{"formula": "germanium telluride", "case": "nanosheet", "xc": "WC", "electron affinity [eV]": 3.48}
{"formula": "MgSnO₂", "case": "nanosheet, +1.5% uniaxial strain along the shortest lattice vector", "xc": "HSEsol", "remark": "doubtful", "electron affinity [eV]": 1.11}
{"formula": "AsSbSTe2", "case": "sheet, -1.5% biaxial strain in its plane", "xc": "AM05", "remark": "doubtful", "electron affinity [eV]": 4.63}
{"formula": "As₂STe₂", "case": "nanosheet", "xc": "DFT-PBEsol", "remark": "doubtful", "electron affinity [eV]": 5.10}
{"formula": "WMoS2Se2", "case": "sheet, +0.75% biaxial strain in its plane", "xc": "optB86b-vdW", "electron affinity [eV]": 4.25}
{"formula": "tin disulfide", "case": "nanosheet", "xc": "HSE06@PBE", "electron affinity [eV]": 5.02}
{"formula": "SnAs₂Se₄", "case": "nanosheet, using the SnSc₂Se₄ cell parameters", "xc": "hybrid DFT (HSE06)", "remark": "doubtful", "electron affinity [eV]": 4.59}
{"formula": "platinum diselenide", "case": "nanosheet", "xc": "DFT-PBEsol", "electron affinity [eV]": 4.35}
{"formula": "Sc2PCl2I", "case": "sheet, -3% biaxial strain in its plane", "xc": "DFT-PBEsol", "electron affinity [eV]": 3.89}
{"formula": "MnI2", "case": "sheet", "xc": "hybrid DFT (HSE06)", "remark": "not the ground state", "electron affinity [eV]": 3.18}
{"formula": "Sn2SSe3", "case": "sheet", "xc": "MS2", "electron affinity [eV]": 5.24}
{"formula": "MoSeTe", "case": "nanosheet", "xc": "hybrid DFT (HSE06)", "remark": "doubtful", "electron affinity [eV]": 3.39}
{"formula": "CdF2", "case": "sheet, +0.8% uniaxial strain along a shortest lattice vector", "xc": "DFT-PBE", "electron affinity [eV]": 4.93}
{"formula": "GeSc₂Te₄", "case": "nanosheet", "xc": "DFT-PBEsol", "electron affinity [eV]": 4.55}
{"formula": "CuTe2Br", "case": "sheet", "xc": "LAK", "electron affinity [eV]": 4.00}
{"formula": "tungsten disulfide", "case": "nanosheet", "xc": "DFT-PBEsol", "electron affinity [eV]": 3.80}